Calculated properties

Task: estimate the DFT (LDA) result for BaPt3Ga2 (P6/mmm).
Answer: volume 18 Å³ per atom

Q: What does DFT-r2SCAN give for AgHf7O16 (P1)?
A: The volume is 11 Å³ per atom.

Q: What does DFT-r2SCAN give for tetragonal AuPd2Fe (P4/mmm)?
A: The volume is 15 Å³ per atom.

Task: estimate the r2SCAN+rVV10 result for trigonal InBiTe (P-3m1).
Answer: volume 36 Å³ per atom